Relaxed structures from a DFT study of S on Si's site at the Frank partial of interstitial type in Si (Fd-3m)

They can include metastable forms and reference structures, such as a clean host or a free molecule. Learned potentials proposed many of the starting structures, and made any amorphous part.

The defect in the dipole's cell (SSi623, charge +2), relaxed in r2SCAN:
624
Lattice="20.0514 -20.3168 -0.0005 20.2121 20.3168 -0.0013 0 0 15.3992" pbc="T T T"
Si 25.364 -12.386 0.021
Si 18.649 -9.759 0.018
Si 14.116 -9.167 0.003
Si 20.898 -9.009 0.039
Si 14.134 -6.774 0.043
Si 25.555 6.79 0.043
Si 18.797 9.021 0.04
Si 25.577 9.182 0.003
Si 21.045 9.77 0.019
Si 14.338 12.401 0.025
Si 25.376 -10.042 0.059
Si 27.661 -9.512 0.103
Si 27.656 -7.127 0.12
Si 20.921 -6.658 0.079
Si 29.922 -6.547 0.133
Si 23.201 -5.969 0.1
Si 16.369 -5.9 0.067
Si 23.241 -3.593 0.14
Si 16.381 -3.519 0.119
Si 11.801 -2.813 0.121
Si 18.659 -2.738 0.129
Si 21.031 2.752 0.129
Si 27.886 2.829 0.117
Si 23.308 3.535 0.119
Si 16.45 3.605 0.141
Si 23.322 5.914 0.067
Si 16.492 5.982 0.102
Si 9.777 6.565 0.133
Si 18.77 6.671 0.08
Si 12.041 7.145 0.12
Si 12.037 9.528 0.104
Si 14.322 10.057 0.061
Si 29.933 -4.143 0.177
Si 25.528 -2.884 0.169
Si 18.708 -0.365 0.193
Si 20.983 0.38 0.193
Si 14.164 2.895 0.169
Si 9.761 4.167 0.178
Si 25.52 -0.465 0.278
Si 14.175 0.473 0.281
Si 11.914 -0.296 0.427
Si 27.78 0.313 0.424
Si 8.306 -1.34 1.475
Si 31.38 1.368 1.489
Si 6.019 -1.137 1.599
Si 33.655 1.124 1.622
Si 19.74 -19.148 1.738
Si 35.854 -1.959 1.745
Si 33.745 -1.131 1.673
Si 5.959 1.125 1.657
Si 3.85 1.959 1.739
Si 37.798 1.99 1.735
Si 22.096 18.35 1.73
Si 19.947 19.158 1.748
Si 17.566 -15.988 1.837
Si 6.39 -4.769 1.841
Si 8.508 -3.637 1.841
Si 31.181 3.661 1.845
Si 33.304 4.773 1.838
Si 22.135 16.008 1.834
Si 24.124 -16.059 1.869
Si 19.764 -15.2 1.851
Si 13.085 -13.213 1.862
Si 26.445 -13.248 1.945
Si 19.757 -12.869 1.897
Si 15.266 -12.232 1.887
Si 21.993 -12.141 1.919
Si 15.274 -9.874 1.924
Si 10.809 -9.58 1.89
Si 17.503 -9.018 1.946
Si 10.858 -7.199 1.887
Si 33.333 -4.727 1.903
Si 35.63 -4.256 1.874
Si 6.368 4.742 1.898
Si 28.836 7.204 1.884
Si 22.193 9.032 1.947
Si 28.888 9.586 1.887
Si 24.421 9.889 1.925
Si 17.706 12.159 1.918
Si 24.433 12.246 1.887
Si 19.942 12.881 1.898
Si 26.616 13.222 1.866
Si 13.25 13.261 1.945
Si 19.943 15.211 1.855
Si 28.74 -10.435 2.032
Si 22.011 -9.806 1.961
Si 24.287 -9.179 1.986
Si 30.999 -7.487 2.043
Si 24.306 -6.816 2.022
Si 17.519 -6.656 1.988
Si 26.586 -6.198 2.049
Si 12.978 -6.034 1.971
Si 19.781 -5.881 2.007
Si 12.968 -3.596 2.036
Si 19.812 -3.517 2.05
Si 24.463 2.751 2.049
Si 26.722 3.613 2.036
Si 19.912 5.895 2.008
Si 26.713 6.048 1.97
Si 13.107 6.21 2.049
Si 22.173 6.671 1.989
Si 15.386 6.828 2.023
Si 8.696 7.501 2.042
Si 15.409 9.192 1.988
Si 17.683 9.822 1.96
Si 10.955 10.448 2.032
Si 26.62 -3.791 2.084
Si 28.898 -3.145 2.14
Si 22.1 -2.785 2.068
Si 15.228 -2.737 2.051
Si 22.125 -0.409 2.123
Si 17.569 0.423 2.125
Si 17.592 2.8 2.069
Si 10.793 3.158 2.138
Si 19.88 3.531 2.05
Si 13.071 3.802 2.084
Si 15.304 -0.341 2.178
Si 24.392 0.356 2.176
Si 28.809 -0.707 2.427
Si 10.878 0.719 2.427
Si 8.827 -0.069 3.339
Si 30.86 0.076 3.342
Si 5.041 -1.928 3.545
Si 32.527 -1.592 3.583
Si 2.886 -1.158 3.646
Si 36.807 1.162 3.647
Si 7.153 1.596 3.58
Si 34.662 1.945 3.56
Si 20.749 -18.34 3.674
Si 36.851 -1.149 3.666
Si 2.839 1.155 3.657
Si 18.937 18.349 3.676
Si 20.835 -15.999 3.773
Si 23.053 -15.261 3.796
Si 16.47 -15.222 3.766
Si 16.433 -12.901 3.808
Si 23.08 -12.947 3.842
Si 18.647 -12.096 3.825
Si 11.957 -10.239 3.814
Si 9.71 -6.547 3.804
Si 5.186 -4.218 3.756
Si 9.731 -4.155 3.789
Si 32.243 -3.878 3.826
Si 7.448 3.882 3.821
Si 29.953 4.169 3.792
Si 34.515 4.233 3.753
Si 29.984 6.558 3.802
Si 32.122 7.711 3.793
Si 27.741 10.244 3.814
Si 21.053 12.11 3.826
Si 27.787 12.609 3.794
Si 23.265 12.92 3.808
Si 16.616 12.955 3.843
Si 23.23 15.241 3.765
Si 16.651 15.267 3.801
Si 18.866 16.008 3.774
Si 25.36 -12.39 3.871
Si 25.372 -10.046 3.909
Si 18.65 -9.756 3.868
Si 14.116 -9.167 3.853
Si 20.899 -9.007 3.889
Si 14.135 -6.774 3.892
Si 20.921 -6.657 3.929
Si 16.369 -5.899 3.917
Si 23.324 5.914 3.917
Si 18.77 6.672 3.929
Si 25.557 6.789 3.892
Si 18.796 9.023 3.889
Si 25.578 9.181 3.852
Si 21.045 9.77 3.869
Si 14.32 10.058 3.909
Si 14.336 12.402 3.872
Si 27.657 -9.518 3.953
Si 27.651 -7.135 3.97
Si 29.915 -6.556 3.983
Si 23.201 -5.968 3.95
Si 29.931 -4.158 4.029
Si 23.241 -3.593 3.99
Si 16.382 -3.519 3.968
Si 25.527 -2.883 4.019
Si 11.801 -2.814 3.971
Si 18.66 -2.737 3.979
Si 18.71 -0.365 4.042
Si 20.986 0.38 4.041
Si 21.033 2.752 3.979
Si 27.887 2.828 3.97
Si 14.164 2.895 4.018
Si 23.31 3.534 3.968
Si 16.45 3.606 3.991
Si 9.759 4.166 4.028
Si 16.492 5.983 3.952
Si 9.776 6.564 3.983
Si 12.04 7.145 3.97
Si 12.036 9.528 3.953
Si 25.515 -0.462 4.13
Si 14.174 0.473 4.13
Si 11.915 -0.297 4.277
Si 27.773 0.313 4.277
Si 8.303 -1.341 5.324
Si 31.381 1.356 5.326
Si 6.016 -1.137 5.448
Si 33.742 -1.113 5.503
Si 5.945 1.124 5.507
Si 33.664 1.147 5.465
Si 19.746 -19.148 5.599
Si 35.847 -1.954 5.586
Si 3.831 1.956 5.59
Si 37.812 1.984 5.58
Si 22.095 18.348 5.579
Si 19.948 19.158 5.595
Si 24.121 -16.062 5.718
Si 17.565 -15.992 5.683
Si 19.76 -15.2 5.701
Si 13.083 -13.208 5.716
Si 19.757 -12.869 5.746
Si 15.264 -12.229 5.736
Si 10.811 -9.583 5.741
Si 10.86 -7.202 5.738
Si 6.39 -4.771 5.691
Si 35.626 -4.252 5.719
Si 8.507 -3.638 5.69
Si 31.186 3.652 5.687
Si 6.365 4.741 5.748
Si 33.303 4.783 5.684
Si 28.834 7.212 5.737
Si 28.887 9.59 5.74
Si 24.432 12.246 5.736
Si 19.941 12.882 5.747
Si 26.617 13.219 5.716
Si 19.943 15.213 5.702
Si 22.136 16.007 5.685
Si 26.442 -13.25 5.795
Si 21.992 -12.142 5.769
Si 15.274 -9.872 5.775
Si 22.011 -9.806 5.811
Si 24.286 -9.18 5.836
Si 17.503 -9.017 5.796
Si 17.519 -6.655 5.838
Si 12.979 -6.035 5.821
Si 33.332 -4.736 5.751
Si 26.714 6.05 5.82
Si 22.174 6.671 5.838
Si 22.193 9.032 5.797
Si 15.408 9.195 5.838
Si 17.684 9.818 5.812
Si 24.421 9.889 5.774
Si 17.708 12.152 5.77
Si 13.25 13.256 5.797
Si 28.738 -10.438 5.882
Si 30.998 -7.491 5.892
Si 24.305 -6.816 5.872
Si 26.585 -6.199 5.898
Si 19.781 -5.88 5.857
Si 26.619 -3.792 5.934
Si 12.969 -3.597 5.886
Si 19.812 -3.517 5.9
Si 22.099 -2.785 5.918
Si 15.228 -2.737 5.901
Si 17.593 2.8 5.918
Si 24.462 2.751 5.9
Si 19.88 3.532 5.899
Si 26.72 3.613 5.883
Si 13.071 3.802 5.934
Si 19.912 5.896 5.858
Si 13.106 6.21 5.898
Si 15.385 6.83 5.873
Si 8.694 7.499 5.892
Si 10.953 10.446 5.882
Si 28.897 -3.15 5.987
Si 22.123 -0.409 5.975
Si 15.304 -0.341 6.027
Si 17.57 0.423 5.974
Si 24.389 0.356 6.027
Si 10.793 3.158 5.987
Si 28.808 -0.711 6.275
Si 10.879 0.719 6.276
Si 8.828 -0.068 7.184
Si 30.859 0.074 7.183
Si 5.04 -1.928 7.395
Si 32.53 -1.591 7.415
Si 7.154 1.597 7.422
Si 34.656 1.944 7.42
Si 20.744 -18.341 7.536
Si 2.885 -1.158 7.496
Si 36.855 -1.147 7.503
Si 2.835 1.155 7.519
Si 36.804 1.163 7.49
Si 18.94 18.35 7.524
Si 20.835 -15.999 7.621
Si 23.053 -15.261 7.645
Si 16.47 -15.222 7.611
Si 5.186 -4.218 7.606
Si 9.731 -4.155 7.638
Si 29.955 4.169 7.63
Si 34.515 4.234 7.597
Si 32.123 7.71 7.647
Si 27.787 12.61 7.646
Si 23.23 15.241 7.616
Si 16.651 15.267 7.643
Si 18.866 16.009 7.622
Si 16.433 -12.901 7.655
Si 23.08 -12.947 7.691
Si 25.36 -12.39 7.721
Si 18.647 -12.096 7.675
Si 11.958 -10.24 7.67
Si 18.65 -9.756 7.718
Si 14.117 -9.167 7.704
Si 20.899 -9.007 7.739
Si 14.135 -6.774 7.743
Si 9.71 -6.547 7.653
Si 32.245 -3.877 7.672
Si 7.448 3.882 7.668
Si 29.984 6.558 7.651
Si 25.556 6.79 7.741
Si 18.796 9.023 7.741
Si 25.578 9.182 7.702
Si 21.045 9.771 7.718
Si 27.74 10.245 7.667
Si 21.053 12.111 7.675
Si 14.336 12.404 7.724
Si 23.265 12.92 7.658
Si 16.616 12.955 7.692
Si 25.373 -10.046 7.759
Si 27.657 -9.517 7.803
Si 27.652 -7.134 7.819
Si 20.922 -6.656 7.779
Si 29.916 -6.556 7.832
Si 23.201 -5.968 7.8
Si 16.369 -5.9 7.767
Si 23.241 -3.592 7.841
Si 16.382 -3.519 7.819
Si 11.801 -2.814 7.821
Si 18.659 -2.737 7.829
Si 21.031 2.752 7.829
Si 27.888 2.83 7.817
Si 23.308 3.535 7.817
Si 16.45 3.606 7.841
Si 23.323 5.914 7.766
Si 16.492 5.982 7.801
Si 9.777 6.564 7.832
Si 18.77 6.672 7.78
Si 12.04 7.145 7.82
Si 12.037 9.527 7.803
Si 14.32 10.059 7.762
Si 29.933 -4.158 7.875
Si 25.528 -2.882 7.867
Si 18.708 -0.365 7.892
Si 20.983 0.38 7.891
Si 14.164 2.896 7.868
Si 9.759 4.166 7.877
Si 25.515 -0.461 7.981
Si 14.175 0.473 7.979
Si 11.915 -0.296 8.126
Si 27.776 0.314 8.123
Si 8.307 -1.34 9.172
Si 31.373 1.36 9.165
Si 6.019 -1.137 9.297
Si 33.754 -1.129 9.332
Si 33.651 1.126 9.316
Si 35.86 -1.958 9.425
Si 5.96 1.125 9.354
Si 3.851 1.958 9.435
Si 37.784 1.989 9.43
Si 22.095 18.35 9.431
Si 19.946 19.159 9.445
Si 19.728 -19.147 9.461
Si 17.566 -15.988 9.529
Si 6.39 -4.769 9.54
Si 8.508 -3.637 9.539
Si 31.182 3.655 9.53
Si 33.305 4.771 9.529
Si 22.135 16.008 9.535
Si 24.124 -16.059 9.567
Si 19.764 -15.201 9.551
Si 13.086 -13.215 9.571
Si 26.445 -13.248 9.644
Si 19.757 -12.87 9.595
Si 15.265 -12.233 9.585
Si 21.993 -12.141 9.619
Si 15.274 -9.874 9.625
Si 10.809 -9.581 9.592
Si 17.502 -9.018 9.646
Si 10.858 -7.199 9.589
Si 33.335 -4.724 9.601
Si 35.632 -4.255 9.565
Si 6.368 4.742 9.597
Si 28.836 7.206 9.588
Si 22.193 9.032 9.646
Si 28.888 9.587 9.593
Si 24.421 9.889 9.624
Si 17.706 12.159 9.623
Si 24.433 12.246 9.586
Si 19.942 12.882 9.597
Si 26.616 13.222 9.565
Si 13.25 13.264 9.65
Si 19.942 15.212 9.551
Si 28.74 -10.435 9.731
Si 22.012 -9.805 9.661
Si 24.288 -9.178 9.686
Si 31 -7.489 9.741
Si 24.307 -6.814 9.722
Si 17.518 -6.656 9.688
Si 26.589 -6.196 9.747
Si 12.978 -6.034 9.671
Si 19.781 -5.881 9.707
Si 12.968 -3.596 9.736
Si 19.811 -3.517 9.75
Si 24.46 2.752 9.749
Si 19.879 3.531 9.75
Si 26.718 3.616 9.727
Si 19.912 5.895 9.708
Si 26.712 6.051 9.669
Si 13.107 6.21 9.748
Si 22.173 6.671 9.687
Si 15.386 6.829 9.723
Si 8.696 7.501 9.742
Si 15.409 9.193 9.687
Si 17.683 9.822 9.664
Si 10.955 10.447 9.732
Si 26.62 -3.787 9.784
Si 28.903 -3.149 9.835
Si 22.099 -2.785 9.768
Si 15.228 -2.737 9.75
Si 22.12 -0.409 9.824
Si 17.569 0.423 9.825
Si 17.592 2.8 9.768
Si 10.793 3.158 9.837
Si 13.071 3.802 9.784
Si 15.303 -0.341 9.877
Si 24.385 0.358 9.876
Si 28.805 -0.708 10.131
Si 10.88 0.719 10.126
Si 8.83 -0.07 11.036
Si 30.873 0.079 11.027
Si 5.045 -1.928 11.244
Si 32.545 -1.57 11.252
Si 2.891 -1.158 11.344
Si 36.863 -1.162 11.345
Si 7.159 1.597 11.275
Si 34.679 1.93 11.253
Si 20.77 -18.338 11.372
Si 36.826 1.143 11.371
Si 2.855 1.155 11.358
Si 18.952 18.344 11.378
Si 20.842 -15.997 11.47
Si 23.059 -15.258 11.495
Si 16.475 -15.237 11.465
Si 16.427 -12.911 11.506
Si 23.084 -12.944 11.541
Si 18.645 -12.103 11.525
Si 11.956 -10.238 11.519
Si 9.709 -6.544 11.503
Si 5.187 -4.218 11.456
Si 9.73 -4.153 11.488
Si 32.258 -3.865 11.535
Si 7.449 3.882 11.519
Si 29.959 4.155 11.481
Si 34.507 4.222 11.457
Si 29.98 6.55 11.507
Si 32.118 7.71 11.494
Si 27.738 10.247 11.516
Si 21.054 12.11 11.525
Si 27.786 12.612 11.495
Si 23.266 12.919 11.507
Si 16.615 12.964 11.548
Si 23.232 15.241 11.464
Si 16.647 15.281 11.501
Si 18.867 16.005 11.474
Si 25.364 -12.386 11.57
Si 25.377 -10.042 11.608
Si 18.648 -9.761 11.567
Si 14.116 -9.167 11.553
Si 20.898 -9.01 11.589
Si 14.134 -6.774 11.593
Si 20.921 -6.658 11.629
Si 23.201 -5.968 11.65
Si 16.369 -5.9 11.617
Si 23.322 5.914 11.616
Si 18.77 6.671 11.629
Si 25.554 6.79 11.591
Si 18.797 9.022 11.59
Si 25.577 9.182 11.552
Si 21.045 9.77 11.568
Si 14.321 10.057 11.61
Si 14.338 12.402 11.571
Si 27.662 -9.511 11.653
Si 27.657 -7.126 11.669
Si 29.924 -6.548 11.68
Si 29.94 -4.146 11.728
Si 23.241 -3.591 11.69
Si 16.381 -3.519 11.668
Si 25.528 -2.88 11.718
Si 11.801 -2.813 11.671
Si 18.659 -2.737 11.679
Si 18.708 -0.365 11.742
Si 20.983 0.38 11.742
Si 21.031 2.752 11.679
Si 27.88 2.836 11.665
Si 14.164 2.895 11.718
Si 23.308 3.535 11.667
Si 16.45 3.606 11.691
Si 9.761 4.167 11.727
Si 16.492 5.982 11.651
Si 9.777 6.565 11.682
Si 12.041 7.145 11.67
Si 12.037 9.528 11.653
Si 25.508 -0.458 11.829
Si 14.175 0.473 11.83
Si 11.915 -0.296 11.976
Si 27.766 0.326 11.968
Si 8.307 -1.34 13.024
Si 31.41 1.333 13.042
Si 6.019 -1.136 13.148
Si 33.722 -1.147 13.201
Si 5.959 1.125 13.205
S 33.712 1.119 13.173
Si 19.777 -19.15 13.296
Si 35.868 -1.917 13.286
Si 3.849 1.959 13.286
Si 37.849 1.992 13.273
Si 22.104 18.346 13.279
Si 19.958 19.157 13.296
Si 24.126 -16.059 13.417
Si 17.578 -15.988 13.382
Si 19.773 -15.197 13.401
Si 13.083 -13.2 13.418
Si 19.76 -12.867 13.445
Si 15.268 -12.231 13.435
Si 10.808 -9.578 13.44
Si 10.858 -7.197 13.438
Si 6.39 -4.769 13.39
Si 35.617 -4.227 13.42
Si 8.507 -3.637 13.39
Si 31.209 3.656 13.379
Si 6.369 4.743 13.447
Si 33.309 4.783 13.38
Si 28.829 7.211 13.436
Si 28.885 9.591 13.44
Si 24.433 12.246 13.436
Si 19.943 12.88 13.447
Si 26.616 13.221 13.415
Si 19.946 15.21 13.402
Si 22.139 16.005 13.384
Si 26.446 -13.247 13.494
Si 21.996 -12.139 13.469
Si 15.273 -9.872 13.474
Si 22.013 -9.804 13.511
Si 24.29 -9.176 13.535
Si 17.502 -9.019 13.496
Si 17.518 -6.656 13.538
Si 12.978 -6.033 13.521
Si 33.334 -4.736 13.454
Si 26.709 6.051 13.52
Si 22.173 6.671 13.538
Si 22.193 9.032 13.497
Si 15.409 9.192 13.537
Si 17.684 9.819 13.512
Si 24.42 9.889 13.474
Si 17.709 12.154 13.47
Si 13.253 13.253 13.497
Si 28.741 -10.434 13.581
Si 31 -7.486 13.592
Si 24.309 -6.811 13.571
Si 26.591 -6.191 13.597
Si 19.78 -5.881 13.557
Si 26.625 -3.782 13.633
Si 12.968 -3.596 13.586
Si 19.811 -3.517 13.599
Si 22.099 -2.786 13.618
Si 15.228 -2.737 13.6
Si 17.592 2.8 13.618
Si 24.46 2.752 13.6
Si 19.879 3.531 13.6
Si 26.717 3.616 13.585
Si 13.071 3.802 13.634
Si 19.911 5.895 13.558
Si 13.107 6.21 13.598
Si 15.386 6.828 13.573
Si 8.697 7.502 13.592
Si 10.956 10.449 13.582
Si 28.906 -3.134 13.682
Si 22.121 -0.409 13.675
Si 15.303 -0.34 13.727
Si 17.569 0.423 13.675
Si 24.387 0.357 13.73
Si 10.793 3.158 13.687
Si 28.816 -0.686 13.953
Si 10.88 0.719 13.975
Si 8.83 -0.07 14.887
Si 30.868 0.089 14.907
Si 5.044 -1.928 15.095
Si 32.53 -1.572 15.144
Si 7.158 1.597 15.126
Si 20.77 -18.337 15.23
Si 2.89 -1.158 15.196
Si 36.866 -1.166 15.225
Si 36.857 1.138 15.167
Si 2.855 1.155 15.213
Si 34.722 1.938 15.174
Si 18.955 18.341 15.223
Si 20.842 -15.996 15.323
Si 23.059 -15.258 15.345
Si 16.478 -15.232 15.311
Si 5.187 -4.218 15.306
Si 9.73 -4.153 15.338
Si 29.963 4.15 15.334
Si 34.511 4.228 15.291
Si 29.982 6.548 15.343
Si 32.117 7.712 15.345
Si 27.786 12.612 15.345
Si 23.232 15.24 15.316
Si 16.647 15.281 15.344
Si 18.869 16.002 15.322
Si 16.43 -12.907 15.356
Si 23.084 -12.944 15.391
Si 18.647 -12.101 15.374
Si 11.955 -10.237 15.365
Si 9.709 -6.544 15.353
Si 32.25 -3.872 15.366
Si 7.449 3.882 15.369
Si 27.738 10.247 15.365
Si 21.054 12.11 15.376
Si 23.266 12.919 15.358
Si 16.615 12.964 15.387
